Al2B2O7Sr in R32, Vac_B⁰, 36-atom cell, μ_i = μ_i(pure element) | revTPSS (remark: doubtful: it includes the strain energy of another functional's geometry) | defect formation energy: 10.7 eV
AgLiO6Ta2 in R3, Vac_Ta⁰ (site 2 of 2), 40-atom cell, μ_i = μ_i(pure element) | SevenNet-0 (machine-learned potential) | defect formation energy: 12.5 eV
PbSnTe2 in R-3m, neutral Pb-on-Te antisite, 28-atom cell, from the pure elements | PBEsol | defect formation energy: 1.7 eV
Al8MoTi3 in Imm2, Vac_Al⁰ (site 6 of 8), 24-atom cell, μ_i = μ_i(pure element) | r2SCAN (remark: doubtful: it includes the strain energy of another functional's geometry) | defect formation energy: 1.8 eV
MgO4Zn3 in P3m1, Vac_Zn⁰ (site 1 of 3), 32-atom cell, μ_i = μ_i(pure element) | PET-OMat-S (machine-learned potential) | defect formation energy: 5.4 eV
HfN6Ti4Zr in C2/m, Vac_N⁰ (next to 1 Hf, 3 Ti and 2 Zr), 24-atom cell, μ_i = μ_i(pure element) | r2SCAN | defect formation energy: 3.2 eV
GeSi in P3m1, Vac_Ge⁰ (site 1 of 6), Si-rich limit, 36-atom supercell | PBE (remark: doubtful) | defect formation energy: 3.4 eV
Co3NiSi8 in Cmmm, Si_Co⁰ (site 2 of 2), 24-atom cell, μ_i = μ_i(pure element) | MACE-MPA-0 (machine-learned potential) | defect formation energy: 3.1 eV
C3GeSi4 in P-43m, Ge_i⁰, 32-atom cell, μ_i = μ_i(pure element) | PBEsol | defect formation energy: 2.9 eV
Ba2O6SnZr in P4/mmm, Vac_O⁰ (next to 2 Sn), 30-atom cell, μ_i = μ_i(pure element) | SevenNet-l3i5 (machine-learned potential) | defect formation energy: 4.3 eV
alpha-cristobalite silica, Vac_Si⁰, Si-rich limit, 24-atom supercell | PET-OMat-S (machine-learned potential) | defect formation energy: 15.9 eV
Zr in Fm-3m, neutral Zr interstitial, 27-atom cell, from the pure elements | SevenNet-l3i5 (machine-learned potential) | defect formation energy: 3.8 eV
cesium dichloroiodide in R-3m, Vac_Cl⁰, 32-atom cell, μ_i = μ_i(pure element) | LDA | defect formation energy: 2.0 eV
Mn2SeTe in R-3m, Vac_Se⁰, 28-atom cell, μ_i = μ_i(pure element) | PBE (remark: doubtful: it includes the strain energy of another functional's geometry) | defect formation energy: 2.9 eV
SnSi5Ge6 in Pmm2, neutral Si interstitial, 24-atom cell, from the pure elements | RPBE (remark: doubtful) | defect formation energy: 3.1 eV
GaAlO3 in R-3, neutral O vacancy, 40-atom cell, from the pure elements | PBEsol | defect formation energy: 5.4 eV